First-principles data

Crystal & Space group & System & Method & Remark & Result \\
\hline
a-InGaZnO (In:Ga:Zn = 2:1:2) & - & Ga atom (neighbours O at 1.83, 1.84, 1.85 and 1.87 Å; nearest metal Zn at 3.07 Å), defect-free, quenched sample 3 & r2SCAN ΔSCF & not checked against measurements; a learned potential made the glass & ΔEB(Ga 2p) with respect to the pristine-film Ga average 0.02 eV \\
a-InGaZnO (In:Ga:Zn = 4:1:1) & - & Ga atom (neighbours O at 1.81, 1.81, 1.87 and 1.88 Å; nearest metal Ga at 3.11 Å), defect-free, quenched sample 2 & r2SCAN ΔSCF & not checked against measurements; a learned potential made the glass & ΔEB(Ga 2p) with respect to the pristine-film Ga average -0.13 eV \\
amorphous In-Ga-Zn oxide (In:Ga:Zn = 1:4:1) & - & Ga atom (with a share of the trapped electrons; neighbours O at 1.90, 1.90 and 1.91 Å; nearest metal Ga at 2.46 Å; 1.57 Å from the defect) at an O vacancy (charge 0; the missing O was bonded to 1 In and 2 Ga; nearest metals Ga at 1.3 Å, Ga at 1.6 Å, In at 2.2 Å, In at 3.4 Å and Ga at 3.4 Å) & HSE06 ΔSCF on r2SCAN geometries & not checked against measurements; a learned potential made the glass & ΔEB(Ga 2p) with respect to the pristine-film Ga average -0.27 eV \\
amorphous In-Ga mixed oxide with a molar In-to-Ga ratio of 1:1 & - & Ga atom (neighbours O at 1.81, 1.82 and 1.88 Å; H at 1.66 Å; nearest metal Ga at 3.01 Å; 1.66 Å from the defect) at an O vacancy holding two H (charge +2; as one H on metal and a hydroxyl; the missing O was bonded to 2 In and 1 Ga; nearest metals Ga at 1.9 Å, In at 2.3 Å, In at 2.3 Å, Ga at 3.6 Å and In at 3.7 Å) & r2SCAN ΔSCF & not checked against measurements; a learned potential made the glass; without the cell's charged background, about 0.2 eV higher per unit of positive charge & ΔEB(Ga 2p) with respect to the pristine-film Ga average 0.23 eV \\
amorphous Ga-Zn mixed oxide with a molar Ga-to-Zn ratio of 5:1 & - & Ga atom (with a share of the trapped electrons; neighbours O at 1.86, 1.90 and 1.93 Å; nearest metal Ga at 2.80 Å; 1.54 Å from the defect) at an O vacancy (charge 0; the missing O was bonded to 2 Ga and 2 Zn; nearest metals Ga at 1.5 Å, Ga at 1.7 Å, Zn at 2.5 Å, Zn at 2.6 Å and Ga at 3.3 Å) & HSE06 ΔSCF on r2SCAN geometries & not checked against measurements; a learned potential made the glass & ΔEB(Ga 2p) with respect to the pristine-film Ga average 0.02 eV \\
a-InGaZnO (In:Ga:Zn = 1:2:1) & - & Ga atom (with a share of the trapped electrons; neighbours O at 1.86, 1.90 and 1.91 Å; nearest metal In at 2.60 Å; 3.02 Å from the defect) at an O vacancy holding one H (charge -1; as H on metal; the missing O was bonded to 1 In, 1 Ga and 1 Zn; nearest metals Ga at 1.7 Å, In at 2.1 Å, Zn at 2.5 Å, Ga at 2.9 Å and Ga at 3.1 Å) & r2SCAN ΔSCF & not checked against measurements; a learned potential made the glass; it may ionize in a larger cell; metals trap two of the electrons, and in HSE06 such forms are almost never as stable as charge +1; without the cell's charged background, about 0.2 eV higher per unit of positive charge & ΔEB(Ga 2p) with respect to the pristine-film Ga average -1.05 eV \\
β-Ga2O3 & C2/m & Si on Ga's site next to interstitial H, charge 0, on the Ga site with 4 O at 1.84 to 1.87 Å, atom: Ga with 1 H at 1.74 Å and 4 O at 1.86 to 1.93 Å, 1.7 Å from the defect & r2SCAN ΔSCF & such values missed their lab check, which had only other elements & Ga 2p core-level shift relative to the same site in the perfect crystal -0.24 eV; Ga 2p XPS chemical shift vs. the mean of all gallium sites in the defect-free crystal -0.19 eV; initial-state contribution to the Ga 2p core-level shift relative to the same site in the perfect crystal -0.16 eV; final-state contribution to the Ga 2p core-level shift relative to the same site in the perfect crystal -0.08 eV \\
amorphous In-Ga-Zn oxide (In:Ga:Zn = 1:3:2) & - & Ga atom (neighbours O at 1.85, 1.88 and 1.89 Å; H at 1.58 Å; nearest metal Zn at 2.91 Å; 1.58 Å from the defect) at interstitial H (charge -1; as H on metal; nearest metals Ga at 1.6 Å, Ga at 2.5 Å, Zn at 2.8 Å, Zn at 2.9 Å and Zn at 3.4 Å) & HSE06 ΔSCF on r2SCAN geometries & not checked against measurements; a learned potential made the glass; usually not the lowest form at this charge; includes a lasting rearrangement of the glass; without the cell's charged background, about 0.2 eV higher per unit of positive charge & ΔEB(Ga 2p) with respect to the pristine-film Ga average -0.57 eV \\
SiO2 (amorphous) on Ga2O3(-201) (β phase) & - & Ga atom (bonded to 6 O at 1.87 to 2.12 Å; 2.5 Å into the β-Ga2O3 from the interface) in a stack & PBEsol ΔSCF on HSE06 geometries & atoms' shifts narrowly missed their lab check; one small model of the interface & Ga 2p BE shift vs. the mean BE inside β-Ga2O3 -0.15 eV; initial-state part of the Ga 2p shift (relative to the mean line inside the β-Ga2O3) -0.25 eV; final-state (screening) part of the Ga 2p shift (relative to the mean line inside the β-Ga2O3) 0.10 eV \\
InGaZnO4 & No. 10 & V_O, Ga and Zn ordered in rows, charge 0, on the O site with 2 Ga at 1.88 to 2.15 Å and 2 Zn at 1.97 Å, atom: Ga with 4 O at 1.95 to 2.19 Å, 1.6 Å from the defect & PBEsol ΔSCF on r2SCAN geometries & such values missed their lab check, which had only other elements & ΔEB(Ga 2p) relative to the perfect crystal -0.34 eV \\
wurtzite GaN & P63mc & S on N's site next to a vacancy of N, charge 0, atom: Ga with 2 N at 1.96 to 1.97 Å, 1 S at 2.40 Å and 1 Ga at 2.47 Å, 1.7 Å from the defect & PBEsol ΔSCF on r2SCAN geometries & such values missed their lab check, which had only other elements & ΔEB(Ga 2p) relative to the perfect crystal -0.21 eV \\
SiO2 on the polar faces of GaN & - & Ga atom (bonded to 1 H at 1.88 Å and 4 N at 1.97 to 2.00 Å; bonded to the added H; 4.0 Å into the GaN from the interface at the N face (000-1) of GaN) at interstitial H (charge -1; 4.6 Å into the GaN from the interface at the N face (000-1) of GaN) in a stack & r2SCAN ΔSCF on HSE06 geometries & atoms' shifts narrowly missed their lab check; one small model of the interface & XPS binding-energy shift of Ga 2p from the same atom's defect-free value -0.66 eV \\
amorphous In-Ga mixed oxide with a molar In-to-Ga ratio of 1:5 & - & Ga atom (neighbours O at 1.82, 1.83, 1.85 and 1.92 Å; nearest metal Ga at 2.80 Å; 2.62 Å from the defect) at interstitial H (charge +1; as a hydroxyl; nearest metals Ga at 2.4 Å, Ga at 2.6 Å, In at 2.7 Å, Ga at 2.9 Å and Ga at 3.6 Å) & HSE06 ΔSCF on r2SCAN geometries & not checked against measurements; a learned potential made the glass; without the cell's charged background, about 0.2 eV higher per unit of positive charge & ΔEB(Ga 2p) with respect to the pristine-film Ga average 0.18 eV \\
amorphous Ga-Zn mixed oxide with a molar Ga-to-Zn ratio of 1:5 & - & Ga atom (with a share of the trapped electrons; neighbours O at 1.84, 1.89 and 1.96 Å; nearest metal Zn at 2.35 Å; 3.86 Å from the defect) at interstitial H (charge -1; as a hydroxyl; nearest metals Zn at 2.4 Å, Zn at 2.4 Å, Zn at 2.4 Å, Ga at 2.9 Å and Zn at 2.9 Å) & LAK ΔSCF on r2SCAN geometries & not checked against measurements; a learned potential made the glass; metals trap two of the electrons, and in HSE06 such forms are almost never as stable as charge +1; without the cell's charged background, about 0.2 eV higher per unit of positive charge & ΔEB(Ga 2p) with respect to the pristine-film Ga average -0.83 eV \\
amorphous In-Ga mixed oxide with a molar In-to-Ga ratio of 1:2 & - & Ga atom (neighbours O at 1.82, 1.82, 1.88 and 1.89 Å; nearest metal Ga at 3.05 Å), defect-free, quenched sample 1 & r2SCAN ΔSCF & not checked against measurements; a learned potential made the glass & ΔEB(Ga 2p) with respect to the pristine-film Ga average 0.11 eV \\
a-HfO2/a-In3GaZn2O8 stack & - & Ga atom (bonded to 4 O at 1.82 to 1.86 Å; 6.9 Å into the amorphous In3GaZn2O8 from the interface) in a stack & r2SCAN ΔSCF on HSE06 geometries & atoms' shifts narrowly missed their lab check; one small model of the interface & gallium 2p binding energy minus its average over the interior of the amorphous In3GaZn2O8 layer -0.14 eV \\